Computed values

amorphous Al2O3, reaction Al-O + NH3 → Al-NH2 + H-O of one molecule with one Al-O bond, at one 1.82 Å bond picked as typical, with the attacked Al bonded to 5 O, and the leaving O to 3 Al at angles of 118° and 132° to the bond, at the transition state by r2SCAN+rVV10 (remark: a learned potential made the glass; other bonds change too; the attacked bond doesn't fully break) -> partial-Hessian imaginary frequency (remaining host atoms fixed) 612 cm^-1, leaving-group distance d(Al–O_lg) at the attacked Al 1.82 Å, Al(attacked)–N(molecule) distance 2.28 Å, N(molecule)–H(transferred) distance 1.33 Å, distance between the leaving O and the transferred H 1.14 Å
Si on Hf's site in a stack of amorphous HfO2 between TaN(001) electrodes, interface #1, 2.4 Å from the electrode's outermost atomic layer, first shell of 1 N and 6 O, 8.0×10¹³/cm² by DFT-HSE06 (remark: one site in one model; includes a wider rearrangement of the stack; only its sign was checked against measurements) -> ΔΦe, positive for increasing effective work function -0.11 eV
amorphous HfO2 with 6.7 OH per nm², reaction O-H* + HfI4 → O-HfI3* + HI at a full inhibitor layer of bis(dimethylamino)dimethylsilane (bound by SiMe2(NMe2)2 + H* → SiC4H12N* + C2H7N; 1.7 per nm²), less one molecule per cell,, 1.19 nm² cell, gas at 10 Pa by transition-state theory on rev-vdW-DF2//r2SCAN+rVV10 (remark: not checked against measurements; from a constrained structure, not a true saddle; one patch of a glass that a learned potential made; the top may be a constrained point on the way into the layer; with estimated vibrations) -> Arrhenius activation energy at 250 °C, relative to the adsorbed state 0.30 eV, log10 k_fwd (k_fwd in s⁻¹, adsorbed reactant) at 250 °C 10.6, log10 of the reaction probability at 250 °C 0.0
gas-phase dissociative electron attachment e⁻ + GaMe(O2CH) → Ga(O2CH) + CH3⁻ by ωB97M-V//ωB97X-D3(BJ) (remark: not checked against measurements) -> 0 K thermochemical limit for the reaction 0.94 eV
non-crystalline SiO2 with 4.1 surface OH groups per square nanometer, reaction [C4H12NSi]* + Ru(chd)(CO)3 → [C4H12NSi]Ru(chd)(CO)2* + CO (Ru(chd)(CO)3 = tricarbonyl(1,3-cyclohexadiene)ruthenium) at a full inhibitor layer of bis(dimethylamino)dimethylsilane (bound by SiMe2(NMe2)2 + H* → SiC4H12N* + C2H7N; 2.1 per nm²), 1.45 nm² periodic slab, gas held at 10 Pa by transition-state theory on ωB97M-V//r2SCAN+rVV10 (remark: not checked against measurements; an unconfirmed saddle; one patch of a glass that a learned potential made; the separated products may be too high; the slab has a lower form; with estimated vibrations) -> log10 of the site-normalized net reaction rate in s⁻¹ at 150 °C, with competing channels neglected -13.8, log10 of the site-normalized net reaction rate in s⁻¹ at 250 °C, with competing channels neglected -11.3, log10 of the site-normalized net reaction rate in s⁻¹ at 350 °C, with competing channels neglected -9.5
bare Ru(0001) slab, reaction Ru(C6H6)(chd) → C12H13Ru* + H* (by C-H scission; Ru(C6H6)(chd) = (benzene)(1,3-cyclohexadiene)ruthenium) at a full inhibitor layer of aniline (bound by aniline → C6H6N* + ½ H2; 1.9 per nm²), 1.57 nm² periodic slab, gas held at 10 Pa by transition-state theory on r2SCAN+rVV10 (remark: not checked against measurements; a spectator ligand has slipped on or left its metal; an unconfirmed saddle; the top may be a constrained point on the way into the layer; with estimated vibrations) -> Arrhenius activation energy at 250 °C, relative to the adsorbed state 0.86 eV, log10(ν / s⁻¹) of the reaction out of the adsorbed state at 250 °C 12.9, log10 k_fwd (k_fwd in s⁻¹, adsorbed reactant) at 250 °C 4.6, decadic logarithm of the reverse reaction rate constant, k in s⁻¹, at 250 °C 10.4, log10 of the reaction probability at 250 °C -4.2
gas-phase reaction SiHCl3 + CH3OH → SiCl3OCH3 + H2 by transition-state theory with Eckart tunneling on CCSD(T)//ωB97X-D3(BJ) (remark: the same calculation in ωB97M-V missed its lab check on rates) -> log10 of the high-pressure-limit rate constant (cm³ molecule⁻¹ s⁻¹) at 100 °C -31.3, log10 of the high-pressure-limit rate constant (cm³ molecule⁻¹ s⁻¹) at 200 °C -27.8, log10 of the high-pressure-limit rate constant (cm³ molecule⁻¹ s⁻¹) at 300 °C -25.5, log10 of the high-pressure-limit rate constant (cm³ molecule⁻¹ s⁻¹) at 400 °C -23.8
an extra Mo atom in organosilicate glass (SiCOH) with two methyl groups to three Si, charge +1, mean over cells by DFT-r2SCAN (remark: the glass is a bond-switching model; a saddle is unconfirmed) -> Bader charge of molybdenum (Mo) at the saddle point of the diffusion hop 1.07 e, total spin magnetic moment at the top of the migration barrier 3.5 μ_B, distance from Mo to its nearest atom at the transition state of migration 1.91 Å, transition-state strain energy of the glass matrix for migration 2.63 eV
gas-phase dissociative electron attachment e⁻ + AlMe2(OCH2CF3) → AlMe(OCH2CF3)⁻ + CH3 by r2SCAN-D4//ωB97X-D3(BJ) (remark: not checked against measurements) -> 0 K thermochemical limit for the reaction 1.99 eV
gas-phase reaction MoO2Cl2 + C6H5OH → MoO2(OC6H5)Cl + HCl, second reactant: a molecular model of a phenolic hydroxyl; surface modeled: an oxidised carbon mask, or a resist by PBE0-D3(BJ)//ωB97X-D3(BJ) (remark: not checked against measurements) -> ΔH_rxn at 298 K 14.3 kJ/mol
Cl-passivated Ge(001)-(2×1), reaction GeH2(g) + Cl* → GeH2Cl* (insertion in a surface bond) at a surface Ge atom, 2.56 nm² surface cell by RPBE//r2SCAN+rVV10 (remark: not checked against measurements; a barrierless path may exist; a lower path may exist) -> activation barrier from the adsorbed state 0.02 eV, energy of the transition state above the separated reactants 0.11 eV, reverse barrier 1.71 eV, overall activation energy, largest rise from any state to a later one 0.11 eV
gas-phase dissociation Zn(NEt2) → Zn + NEt2 by CCSD(T)//ωB97X-D3(BJ) (remark: not checked against measurements) -> bond strength (BDE, 0 K) 0.64 eV
gallium(III) nitride in #186, ordered alloy with Al substituting for 1 of 4 Ga atoms, wurtzite-type, uncharged Ga3AlN4 cell in space group P3m1 with full (0001) monolayers of Al, [0001] tensile loading with all other stresses relaxed to zero by DFT-r2SCAN -> lateral strain ε_lat parallel to [2-1-10] at 1% axial extension -0.2 %, lateral strain ε_lat parallel to [2-1-10] at 2.5% axial extension -0.4 %, lateral strain ε_lat parallel to [2-1-10] at 5% axial extension -0.8 %, lateral strain ε_lat parallel to [2-1-10] at 7.5% axial extension -1.0 %, lateral strain ε_lat parallel to [2-1-10] at 10% axial extension -1.2 %, lateral strain ε_lat parallel to [2-1-10] at 12.5% axial extension -1.3 %
Zr4Al3 in P6/mmm, interstitial O by LAK + defect scattering theory (remark: not checked against measurements) -> orientationally averaged specific residual resistivity (dilute limit) 19.6 μΩ cm per at.%
nitrided SiO2 on Si(110), Si dangling bond (backed by three Si, a centre of the Pb family) near the interface, depth in Si = 0.8 Å, relative to interface 1 by HISS (remark: one site in one model; the same calculation in HSE06 failed its lab check) -> Et − Ev (+1/0), Si 0.18 eV, Et − Ev (0/-1), Si 1.31 eV
monoclinic (P21/c) Hf0.5Zr0.5O2 with Y on 12.5% of the cation sites and compensating vacancies on 3.12% of the O sites, clamped to the polar phase's (001) plane at +2% biaxial strain, in its own lowest orientation, one quasi-random Hf14Zr14Y4O62 cell by r2SCAN+rVV10 -> density 7.506 g cm⁻³, effective frequency of the polar phonons 337 cm^-1
the reaction CH4* → CH3* + H* on Si-terminated C54-TiSi2(111) by r2SCAN+rVV10//rev-vdW-DF2 (remark: not checked against measurements) -> ΔrE for separately adsorbed species 0.08 eV
low-density non-crystalline InGaZnO4 (mass density 5.24 g/cm³), O atom (neighbours Ga at 1.83 Å (which has 4 O), Zn at 1.88 Å (3 O), Zn at 1.90 Å (3 O); 3.32 Å from the defect) at an O vacancy holding one H (charge +1; as H on metal; the missing O was bonded to 1 In and 2 Zn; nearest metals Zn at 1.8 Å, In at 2.2 Å, Zn at 2.9 Å, Ga at 3.1 Å and Ga at 3.2 Å) by DFT-r2SCAN (remark: such values missed their lab check; a learned potential made the glass) -> ¹⁷O QCC (C_Q) 5.52 MHz, quadrupolar asymmetry 0.16
amorphous organosilica (SiCOH) with a quarter of its siloxane linkages replaced by Si-CH2-Si (represented by Si32C16O48H32), reaction Si-O + H2O → Si-OH + H-O of one molecule with one Si-O bond, site selected for a low-energy activated complex, Si–O distance 1.63 Å, first shell of 3 O and 1 C for the attacked Si and 2 Si for the leaving O, Si–O–Si = 138° by r2SCAN+rVV10 (remark: the glass is a bond-switching model) -> ΔZPE of the pre-reaction complex (vs. free molecule + bare glass) 0.07 eV, zero-point energy correction to the reaction energy (relative to the free gas and the empty glass) 0.12 eV
InP (F-43m) with Sn on 3.7% of the In sites (7.3×10²⁰ cm⁻³), periodic array of neutral dopants, at the undoped r2SCAN+rVV10 lattice, no spin-orbit coupling by HSE06 on r2SCAN geometries (remark: this method missed its lab check) -> calculated carrier-induced bandgap shift at matched electron density (undoped host, uniform neutralising background) -0.043 eV
niobium(II) sulfide in #187 by r2SCAN + SOC (remark: not checked against measurements) -> spin-summed Fermi surface area 37.0 Å⁻², Fermi velocity averaged over the Fermi surface 6.22 ×10⁵ m/s, density of states at the Fermi level 0.636 states/(eV atom)
(Zn, Sb) co-doped rutile TiO2 with 1 Zn and 2 Sb on Ti sites in 8 formula units, most stable arrangement identified, unstressed, Imm2 (No. 44), ideal rutile frame with a ≤ b by DFT (LDA) (remark: the same calculation in PBEsol on the r2SCAN+rVV10 structure missed its lab check) -> optical relative permittivity parallel to a 5.94, ε^∞_bb 5.94, optical dielectric constant along the c axis 6.64
HfO2 (polar orthorhombic, No. 29) doped with Sc and Ta on 6.25% and 6.25% of the cation sites respectively, mechanically free, single SQS configuration Hf28Sc2Ta2O64, uniform polarization flip, spacer layers turn polar and polar layers turn into spacers by r2SCAN+rVV10 (remark: not checked against measurements) -> energy barrier for polarization reversal 83.0 meV per formula unit, total energy change on polarization reversal with the dopant configuration frozen 1.0 meV per formula unit, ferroelectric polarization Ps along c, half of the total reversal 2P_s 54.3 μC/cm2
free-standing (010) slab of polar orthorhombic (Pca21) ZrO2 with 8 cation layers, polarization along c, fluorine substituted for oxygen 2:1 on both surfaces, 2 O replaced per surface per 27 Å² cell by r2SCAN+rVV10 (remark: not checked against measurements) -> interlayer spacing between cation layers 1 and 2 (numbered from the surface, averaged over both faces) 2.566 Å, interlayer spacing between cation layers 2 and 3 (numbered from the surface, averaged over both faces) 2.660 Å, interlayer spacing between cation layers 3 and 4 (numbered from the surface, averaged over both faces) 2.393 Å, interlayer spacing between cation layers 4 and 5 (numbered from the surface, averaged over both faces) 2.695 Å